Calculated properties

Q: What does DFT-r2SCAN give for Re at the Σ5 symmetric tilt grain boundary with [001] tilt axis and (310) GB plane in bcc Mo (segregation site: most open Mo, boundary area per solute atom = 0.78 nm²) (remark: this method missed its lab check)?
A: The ΔE_seg (bulk Mo substitutional reference, negative = exothermic segregation) is 0.00 eV.